DFT results

According to rev-vdW-DF2, Al(CH3)3* → Al(CH3)2* + CH3* on Al/Sc-terminated Al3Sc(111) has a breaking Al-C bond distance at the TS of 2.40 angstrom, a magnitude of the imaginary vibrational wavenumber at the saddle point, slab kept rigid of 140 1/cm, a net Bader charge of the adsorbate at the transition state of -0.72 e and a change in forward activation energy on including zero-point energy of -0.01 eV.

At the rev-vdW-DF2 level, *Al(CH3)3Cl → *Al(CH3)2Cl + *CH3 on the Al-terminated (110) facet of Al3Ta (remark: an earlier saddle may be higher) shows a breaking Al-C bond distance at the TS of 3.38 angstrom, a magnitude of the imaginary vibrational wavenumber at the saddle point, slab kept rigid of 48 1/cm, a net Bader charge of the adsorbate at the transition state of -0.83 e and a change in forward activation energy on including zero-point energy of 0.00 eV.

According to rev-vdW-DF2, the reaction AlCpCl2* → AlCl2* + (Cp)* on Al/Co-terminated CoAl(110) has a breaking Al-C bond distance at the TS of 3.29 angstrom, a magnitude of the imaginary vibrational wavenumber at the saddle point, slab kept rigid of 84 1/cm, a net Bader charge of the adsorbate at the transition state of -0.51 e and a change in forward activation energy on including zero-point energy of -0.03 eV.

At the rev-vdW-DF2 level, the reaction Al(CH3CH(CH2)CH3)3I* + Cu* → Al(CH3CH(CH2)CH3)2I* + Cu(CH3CH(CH2)CH3)* on Al-terminated θ-CuAl2(001) (remark: the saddle is only one stage's, and another may be higher; DFT didn't follow the whole path; the saddle is mainly another motion than the bond's breaking) shows a breaking Al-C bond distance at the TS of 2.72 angstrom, a C···Cu distance in the TS geometry (bond making) of 1.97 angstrom, a magnitude of the imaginary vibrational wavenumber at the saddle point, slab kept rigid of 47 1/cm, a net Bader charge of the adsorbate at the transition state of -1.01 e and a change in forward activation energy on including zero-point energy of 0.02 eV.

According to rev-vdW-DF2, the reaction Al(Me-amd)(CH3)2* → Al(Me-amd)(CH3)* + CH3* on Al/Rh-terminated RhAl(110) (Me-amd: N,N'-dimethylacetamidinate) has a breaking Al-C bond distance at the TS of 2.77 angstrom, a magnitude of the imaginary vibrational wavenumber at the saddle point, slab kept rigid of 55 1/cm, a net Bader charge of the adsorbate at the transition state of -0.06 e and a change in forward activation energy on including zero-point energy of -0.03 eV.

At the rev-vdW-DF2 level, the reaction Al(C2H5)3Cl* + Ti(CH3)Cl2* → Al(C2H5)2Cl* + Ti(C2H5)(CH3)Cl2* on Al-terminated Al3Ti(110) (remark: the saddle is only one stage's, and another may be higher; the barrier may be too low, as DFT didn't follow the whole path; DFT didn't follow the whole path) shows a breaking Al-C bond distance at the TS of 2.54 angstrom, a C···Ti distance in the TS geometry (bond making) of 2.30 angstrom, a magnitude of the imaginary vibrational wavenumber at the saddle point, slab kept rigid of 34 1/cm, a net Bader charge of the adsorbate at the transition state of -1.69 e and a change in forward activation energy on including zero-point energy of 0.02 eV.

According to rev-vdW-DF2, the reaction Al(C2H5)3* → Al(C2H5)2* + C2H5* on Al/Ni-terminated NiAl(110) precovered with 4.3 CO per nm² (A = 0.94 nm²) has a breaking Al-C bond distance at the TS of 3.26 angstrom, a magnitude of the imaginary vibrational wavenumber at the saddle point, slab kept rigid of 177 1/cm, a net Bader charge of the adsorbate at the transition state of 0.09 e and a change in forward activation energy on including zero-point energy of -0.05 eV.

At the rev-vdW-DF2 level, the reaction Al(CH3CH(CH2)CH3)3* → Al(CH3CH(CH2)CH3)2* + CH3CH(CH2)CH3* on Al-terminated γ-TiAl(110) shows a breaking Al-C bond distance at the TS of 2.56 angstrom, a magnitude of the imaginary vibrational wavenumber at the saddle point, slab kept rigid of 46 1/cm, a net Bader charge of the adsorbate at the transition state of -0.81 e and a change in forward activation energy on including zero-point energy of -0.04 eV.

According to rev-vdW-DF2, the reaction Al(EtCp)* → Al* + (EtCp)* on Al/Ir-terminated IrAl(110) (remark: the saddle has no imaginary mode on a rigid slab) has a breaking Al-C bond distance at the TS of 3.15 angstrom, a net Bader charge of the adsorbate at the transition state of 0.82 e and a change in forward activation energy on including zero-point energy of -0.09 eV.

According to rev-vdW-DF2, the reaction Al(hfac)(CH3)* → Al(hfac)* + CH3* on Cu(111) (hfac: hexafluoroacetylacetonate) has a breaking Al-C bond distance at the TS of 2.79 angstrom, a magnitude of the imaginary vibrational wavenumber at the saddle point, slab kept rigid of 97 1/cm, a net Bader charge of the adsorbate at the transition state of 0.41 e and a change in forward activation energy on including zero-point energy of -0.03 eV.

According to rev-vdW-DF2, the reaction Al(N(CH3)2)(CH3)* → Al(N(CH3)2)* + CH3* on Mo(321) has a breaking Al-C bond distance at the TS of 2.83 angstrom, a magnitude of the imaginary vibrational wavenumber at the saddle point, slab kept rigid of 98 1/cm, a net Bader charge of the adsorbate at the transition state of -0.07 e and a change in forward activation energy on including zero-point energy of -0.02 eV.

At the rev-vdW-DF2 level, the dissociation step *Al(CH3)2Cl → *Al(CH3)Cl + *CH3 on the (111) facet of Rh (remark: it probably has a faster way to split) shows a breaking Al-C bond distance at the TS of 2.47 angstrom, a magnitude of the imaginary vibrational wavenumber at the saddle point, slab kept rigid of 58 1/cm, a net Bader charge of the adsorbate at the transition state of 0.75 e and a change in forward activation energy on including zero-point energy of -0.02 eV.